First-principles data

Sc$_{2}$InBN$_{4}$ in R3m, no. 160 by r²SCAN (remark: without LO-TO splitting) -> ω$_{max}$(Γ) 739 cm-1
YCuSn in P63mc by r²SCAN -> atomic volume 21.5 Å^3/atom
Hg$_{2}$Zn$_{2}$SeTe$_{3}$ in P$\bar{4}$m2, no. 115 by r²SCAN -> heat of formation -0.41 eV atom⁻¹
B$_{2}$PSb in P$\bar{4}$m2, no. 115 by PBEsol on HSE06 bands+SOC (remark: doubtful) -> electron mobility averaged over all directions at 300 K 559.2 cm²/Vs, μ$_{e}$,ab (300 K) 742.1 cm²/Vs, electron mobility parallel to c at 300 K 193.4 cm²/Vs, direction-averaged hole drift mobility at 300 K 4372 cm²/Vs, hole mobility perpendicular to the c axis at 300 K 4071 cm²/Vs, c-axis μ$_{p}$ at 300 K 4974 cm²/Vs
indium gold antimonide (InAuSb$_{2}$) in Cmmm, no. 65 by PBEsol+D3 -> electronic density of states near the Fermi level (within about 0.2 eV) 0.542 states/eV per atom, average Fermi velocity 7.115 10⁵ m/s
Mg2YAg3 in P4/mmm by r²SCAN -> atomic volume 19.9 Å^3/atom
indium germanide (In$_{5}$Ge) in Cmmm, no. 65 by LDA -> computed VBM–CBM gap 0.00 eV
calcium lanthanum silver telluride (CaLaAgTe$_{3}$) in P2$_{1}$/m, no. 11 by r²SCAN -> computed VBM–CBM gap 1.04 eV
Cs$_{2}$Cd$_{2}$SSe$_{2}$ in C2/m, no. 12, +2% biaxial strain in the (100) plane, other dimensions held by HSE (remark: without LO-TO splitting) -> ω$_{max}$(Γ) 318 cm-1
Cu$_{2}$CdSnS$_{2}$Se$_{2}$ in C2, no. 5, +1.5% biaxial strain in the (001) plane, other dimensions held by GGA-PBEsol -> computed VBM–CBM gap 0.00 eV
tin lead silicide (Sn$_{2}$PbSi) in P3m1, no. 156 by GGA-PBEsol (remark: without LO-TO splitting) -> ω$_{max}$(Γ) 402 cm-1
LuPd2Ga2 in I4/mmm, on the lattice of LuPd2Si2 by PBEsol+DMFT -> largest persistent d-electron local moment in the paramagnet 0.023 μB, maximum equal-time d-shell moment 0.755 μB, quasiparticle mass enhancement factor m*/m$_{b}$ 1.012
GaAl3SeTe5 in Pm by r2SCAN+SOC -> computed lowest direct bandgap 0.760 eV
In$_{2}$C$_{3}$N$_{6}$ in C2/m, no. 12, -1.5% uniaxial strain along [100] by optB88-vdW -> computed VBM–CBM gap 1.21 eV
calcium copper nickel phosphide (CaCuNiP$_{2}$) in I$\bar{4}$m2, no. 119 by BLYP -> heat of formation -0.67 eV atom⁻¹
gadolinium copper oxide (GdCuO$_{2}$) in P6$_{3}$/mmc, no. 194, at 4.5 GPa by rigid-ion Morse (force field) (remark: doubtful: it relaxed to a cell whose proportions differ from the given one's by over 8%; without LO-TO splitting) -> ω$_{max}$(Γ) 831 cm-1
H$_{4}$CrO$_{2}$Br$_{2}$ in C2/m, no. 12 by GGA-PBEsol -> mean Cr-site bond distance (CN = 2) 1.992 angstrom
Mg4NiRh in Cmmm, -2% biaxial strain in the (010) plane by r²SCAN -> lattice parameter along the a axis 4.270 angstrom, b-axis lattice constant 10.40 angstrom, c-axis length 4.410 angstrom, density ρ 4.390 g/cm3, nearest-neighbor distance averaged over all atoms 2.601 angstrom, shortest Rh–neighbor distance in the first coordination shell 2.608 angstrom
calcium zirconate in Cmcm, no. 63 by r²SCAN -> directionally averaged hole effective mass (harmonic mean) 0.991 m_e
lanthanum platinum germanide (La$_{2}$PtGe$_{3}$) in Imm2, no. 44, on the lattice of La2PtSi3 by r²SCAN -> lowest zone-center optical phonon frequency (negative if imaginary) 33.03 cm-1
indium aluminum nitride (InAl$_{2}$N$_{3}$) in P3m1, no. 156 by r²SCAN -> atomic volume 12.1 Å^3/atom
sodium bismuth hafnium oxide (NaBiHf$_{2}$O$_{6}$) in Imm2, no. 44, +1% uniaxial strain along [001] by vdW-DF3-opt1 -> E(ε) − E(0) 0.691 meV per atom, applied uniaxial stress (σ > 0 for tension) 1.853 GPa
ordered Ba$_{0.5}$Sr$_{0.5}$Te in R$\bar{3}$m, no. 166, +1.5% uniaxial strain along [11-20] by PBEsol+D3 -> computed VBM–CBM gap 1.74 eV
Sc2O in P63mc by LDA -> heat of formation -2.26 eV atom⁻¹
NbSi$_{5}$C$_{6}$ in P3m1, no. 156 by PET-OMat-S (machine-learned potential) -> single-crystal elastic constant C44 69.13 GPa, Poisson's ratio ν$_{H}$ in the Hill approximation 0.255, longitudinal sound velocity v$_{l}$ (polycrystalline) 9.672 km s⁻¹, transverse acoustic velocity v$_{T}$ in polycrystalline form 5.544 km s⁻¹, Debye temperature from elastic constants 821.3 K
BeAg₂SnS₄ in I4̄2m by PET-OMat-S (machine-learned potential) -> single-crystal elastic constant C44 30.06 GPa, Poisson's ratio ν$_{H}$ in the Hill approximation 0.324, longitudinal sound velocity v$_{l}$ (polycrystalline) 4.469 km s⁻¹, transverse acoustic velocity v$_{T}$ in polycrystalline form 2.281 km s⁻¹, Debye temperature from elastic constants 273.5 K
zinc lead arsenide (ZnPbAs$_{2}$) in I$\bar{4}$2d, no. 122, at 2 GPa by r²SCAN -> atomic volume 25.8 Å^3/atom
copper(I) tetracyanoborate in P$\bar{4}$3m, no. 215, -4.5% uniaxial strain along [001], other dimensions held by evGW0@PBEsol -> computed lowest direct bandgap 5.909 eV
Ba2AlBiO6 in Fm-3m by GGA-PBEsol -> atomic volume 13.3 Å^3/atom
NiRu3 in C2/m by GGA-PBEsol (remark: without LO-TO splitting) -> ω$_{max}$(Γ) 234 cm-1
beryllium mercury zinc telluride (Be$_{2}$HgZnTe$_{4}$) in P3m1, no. 156 by LDA -> directionally averaged hole effective mass (harmonic mean) 0.206 m_e
rubidium sodium lithium telluride (Rb$_{2}$NaLiTe$_{2}$) in P$\bar{4}$m2, no. 115 by r2SCAN-L -> atomic volume 34.4 Å^3/atom